Computed values

Co2Ni2SiGe (Pm, monoclinic) | DFT (r2SCAN) | density of states within about 0.4 eV of the Fermi level 0.501 states/eV per atom | spin polarisation near the Fermi level -28.20 % | largest spin moment on one atom 1.319 μB
HfZr2N3 (hafnium zirconium nitride) (P2/m, monoclinic), -0.75% (001) biaxial strain | DFT (r2SCAN) | density of states within about 0.4 eV of the Fermi level 0.301 states/eV per atom | energy relative to the unstrained cell 1.971 meV/atom | mean in-plane stress, positive in tension -3.544 GPa